Computed values

r²SCAN+rVV10 run on rhombohedral InCdAsS (R3m) finished: volume = 26.7 Å3/atom
MS2 run on orthorhombic Au8Sr3 (Immm) finished: volume = 23.7 Å3/atom
r2SCAN meta-GGA run on trigonal Sc3Sb2S (P-3m1) finished: volume = 22.7 Å3/atom
r2SCAN meta-GGA run on tetragonal double perovskite GaSr2SbO6 finished: volume = 12.2 Å3/atom
r²SCAN+rVV10 run on monoclinic SbI (C2/m) finished: volume = 38.3 Å3/atom
r2SCAN meta-GGA run on Sc3GaC (Pm-3m) finished: volume = 17.8 Å3/atom
r²SCAN+rVV10 run on tetragonal BiLa4Te3 (I4/mmm) finished: volume = 34.4 Å3/atom
r2SCAN meta-GGA run on Nb2MnB2 (P4/mbm) finished: volume = 11.5 Å3/atom
r²SCAN+U run on triclinic Mn3Ni3Li4O12 (P-1) finished: volume = 9.4 Å3/atom
r2SCAN meta-GGA run on orthorhombic GaMn5 (Cmmm) finished: volume = 14.7 Å3/atom
vdW-DF3-opt2 run on orthorhombic AuAsS (Pca2_1) finished: volume = 21.9 Å3/atom
r2SCAN meta-GGA run on tetragonal Au2Y4O (I4/mmm) finished: volume = 22.8 Å3/atom